DFT results

| crystal | case | method | remark | C_Q (e²qQ/h) of ¹⁷O [MHz] | quadrupolar asymmetry |
|---|---|---|---|---|---|
| a-InGaZnO₄ cooled at a rate of 3 × 10¹² K/s | O atom (bonded to 1 In and 2 Ga; 2.94 Å from the defect) at an O vacancy (charge 0; the missing O was bonded to 1 In, 1 Ga and 2 Zn; nearest metals Ga at 1.7 Å, Zn at 1.7 Å, In at 2.6 Å, Zn at 2.8 Å and Ga at 3.7 Å) | r2SCAN | such values missed their lab check; a learned potential made the glass | 5.57 | 0.09 |